DFT results

Calculations on the C_O-La_Hf associate in monoclinic hafnium dioxide (4-coordinate O site, mean O–Hf bond length 2.20 Å, spin-only moments 0 μB (charge -1) and 1 μB (charge -2), charge -1 in a higher-lying local minimum) with HSE06 (remark: a lower electronic state was found; such energies were too low in their lab check) yield a vertical emission energy for radiative electron capture at charge state -1 of 2.19 eV and a vertical absorption energy for exciting an electron from the defect at charge -2 to the conduction band of 3.90 eV.